Vacancy-assisted Fe migration in orthorhombic Si1 Ti1 (Pnma, orthorhombic) (substituting for Ti, with an Ti vacancy partner, cell setting b < c < a) was studied in optB86b-vdW on r²SCAN geometries (remark: not checked against measurements), where its solute-vacancy binding energy (positive if they attract) equals 0.34 eV. A freestanding 0.7 nm thick membrane with (110) surface orientation, made of cubic Nb (Im-3m, cubic) (slab of 3 atomic layers, ordered F adlayer (6.4 atoms/nm²) on the top surface, 300 K, transport along [1-1-1], projected onto atomic spheres) was studied in DFT-r2SCAN, where its share of the ballistic conductance (on the adsorbed F) equals 0.8 %, its share of the ballistic conductance (layer 1 from the top) equals 33.4 %, its share of the ballistic conductance (layer 2 from the top) equals 22.6 % and its share of the ballistic conductance (layer 3 from the top) equals 43.3 %.